Simulation summary

an As dangling bond (backed by two Ga and one Al) with added F near the interface of Al2O3 on As-terminated GaAs(001), 1.0 Å into the GaAs from interface 2, the lower As-terminated (001) face of GaAs against Al2O3
functional: HISS
remark: one site in one model; a lower structure may be missing; the passivant doesn't stay bonded at the defect; includes a wider rearrangement of the stack; the defect moves or rebonds away from this site; the same calculation in HSE06 missed its lab check
transition level above valence band of GaAs (-1/-2): 1.09 eV

arsenic vacancy (V_As) in the vicinity of the HfO<sub>2</sub>/GaAs(110) interface, 7.1 Å into the GaAs from interface 1, the upper (110) face of GaAs against HfO<sub>2</sub>, site bonded to 4 Ga
functional: DFT (r2SCAN)
remark: one site in one model; one charge is only metastable; the defect moves or rebonds away from this site; the same calculation in HSE06 missed its lab check
transition level above valence band of GaAs (-1/-2): 0.89 eV